MS-PBEl run on Sr₃PdCu, thin film exposing the (010) face, ca. 8 Å thick, in the ordered crystal's own setting finished: workfunction = 2.5 eV
r2SCAN+rVV10+SOC run on Sr₂Cu₆As₅(101) in I4/mmm, 8.2 Å thick film (remark: doubtful: the cells may differ in a second way, such as a distortion that only some of them made, so their differences needn't come from the stated change) finished: workfunction = 4.5 eV
r2SCAN run on SrPtAuSn₂, thin film exposing the (100) face, ca. 9 Å thick, in the ordered crystal's own setting finished: workfunction = 4.0 eV
HISS run on TiCu₃O₄(010) in Cm, 7.3 Å thick film finished: workfunction = 6.3 eV
r2SCAN run on Sn₂HgBi₂(100) in P-1, 13.2 Å thick film finished: workfunction = 4.2 eV
HSE12s+SOC run on Ru₄RhAl₅, thin film exposing the (110) face, parent-cubic {310} orientation, thickness of about 9 Å, with replacement of the outermost aluminum by indium finished: workfunction = 4.0 eV
r2SCAN run on HfCoSi(001) in Pnma, 7.0 Å thick film finished: workfunction = 3.7 eV
r2SCAN+D3(BJ) run on Sc₂In₃(100) in P4/m, 17.7 Å thick film finished: workfunction = 3.9 eV
PBEsol run on LaIr2PdAl4 in R-3m, (10-10) surface, 4.9 Å film finished: workfunction = 3.8 eV
HSE06 run on VRh₄Pt₄(110) in I4/mmm, 11.5 Å thick film finished: workfunction = 5.1 eV
BEEF-vdW run on MnCuGa(11-20) in P-6m2, 6.1 Å thick film finished: workfunction = 4.7 eV
OFR2 run on SrAu₂Zn₂(100) in I4/mmm, 8.4 Å thick film finished: workfunction = 3.6 eV